Crystal; System; Theory; Remark; Si 2p3/2 binding energy (referenced to the vacuum level of the adsorbate-free surface, calibrated to one measured line) [eV]; Binding energy offset of the silicon 2p3/2 photoemission peak from the substrate's own peak [eV]
Si0.5Ge0.5(100), with OH on each dimer's Si and H on its Ge, on alternate sides of the row; "Si atom (in Cl5Si2; bonded to 2 Cl and Si, and to O of the surface) of the adsorbed product of the step O-H* + Si2Cl6 → O-Si(SiCl3)Cl2* + HCl (SiCl3 = trichlorosilyl), coverage 0.82 per nm²"; HSE06 ΔSCF on r2SCAN+rVV10 geometries; "its lab check passed, but had no case like this; one random arrangement of the alloy; the product may have lower forms"; 107.45; 3.71
β-Si3N4 (0001) surface without adsorbates; "surface Si atom (bonded to H and 3 N; 0.2 Å below the adsorbate-free surface's top heavy atom; Si-N 1.64 to 1.79 Å; one of 2 alike) beside reacted trisilylamine (split into H6NSi3 (on N and Si) and 3 × H (on Si)), coverage = 0.67/nm2"; PBEsol ΔSCF on r2SCAN+rVV10 geometries; "its lab check passed, but had no case like this; the surface is metastable, as it has a lower form; other products may be lower"; 105.81; -0.91